Q: What does LC-ωPBE-D3(BJ)/SMD//B3LYP-D4 give for the aqueous cleavage of the Zr-O bond of ZrF3-OZr(OH)3 (a cluster model of ZrO2) by F⁻ (3 further explicit waters, etchant at 1 mol/L, an alternative to the lowest path found, a path on which the metal first binds the new group) (remark: this method missed its lab check; the metal has fewer neighbors than in many solids, so may react far more easily than its film; the metal may hold too few waters; ωB97M-V's barriers on metals are below measured ones; forms with a further bridge, which can be much lower, were left out)?
A: The Gibbs energy of activation at 25 °C taken as the largest increase from the reactants or any preceding minimum is 69.9 kJ mol⁻¹.

Task: estimate the transition-state theory on optB88-vdW//r2SCAN+rVV10 result for the reaction MoCl5 → MoCl4* + Cl* at a full inhibitor layer of butanethiol (bound by BuSH → C4H9* + S* + ½ H2; 2.7 per nm²), less one molecule per cell, on clean W(110) surface (1.48 nm² cell, gas at 10 Pa) (remark: not checked against measurements; an unconfirmed saddle; the product can fall back, so it assumes a further step that takes 1 s; with estimated vibrations).
Answer: lg(r_net / s⁻¹) per site, competing pathways excluded, T = 250 °C 1.6, lg(r_net / s⁻¹) per site, competing pathways excluded, T = 400 °C 1.4 and lg(r_net / s⁻¹) per site, competing pathways excluded, T = 550 °C 1.4